Simulation summary

With rev-vdW-DF2, we obtain for surface-bound SiN on aluminum-terminated RuAl(100) (remark: this method missed its lab check) a formation energy (against NH3(g), SiH4(g) and H2(g)) of 0.00 eV.
Calculations on a C vacancy near the interface of SiO2 on 4H-SiC(11-20) (3.8 Å into the 4H-SiC from interface 2, at a site bonded to 4 Si, Fermi level at the VBM of 4H-SiC, against graphite) with r²SCAN (remark: one site in one model; includes a wider rearrangement of the stack; not checked against measurements) yield a formation energy (charge 0) of 4.16 eV and a formation energy (charge -1) of 6.57 eV.